Simulation summary

At the PBE level, ordered Mg0.6Zn0.4O (space group C2/m) shows a computed E_gap of 2.6 eV.

According to HSE06@PBE, Na2TaNbO6 (space group P4/m) has a computed E_gap of 3.8 eV.

In the lab, bulk OPb (α-OPb litharge, tetragonal, P4/nmm) shows a band gap of 1.92 eV. At the HSE06@PBE level, a freestanding sheet of α-OPb (space group P4/nmm) (layer count 2) shows a computed E_gap of 3.0 eV.

According to r2SCAN, a GaIn2P3(11-20) slab (space group P3m1) (4.1 Å thick) has a computed E_gap of 2.2 eV.

At the LDA level, an AsCsF6(11-20) slab (space group R-3) (3.7 Å thick) shows a computed E_gap of 5.7 eV.

At the HSE06@PBE level, orthorhombic CaZrO3 (space group Pnma) shows a computed E_gap of 5.9 eV.

At the r2SCAN+D4 level, Bi2Sb2SeTe5 (space group Pm) shows a computed E_gap of 0.5 eV.

According to HSE06@PBE, O3SrZr (space group Pnma) has a computed E_gap of 5.6 eV.